DFT results

## Ta2CrFe2Ru (C2/m)
SevenNet-l3i5 (machine-learned potential) results
remark: doubtful: the cell and its end members may not have kept one structure
E_mix (ref. Ta₂CrFe₃ and Ta₂CrRu₃, both R3̄m): 4.392 meV/atom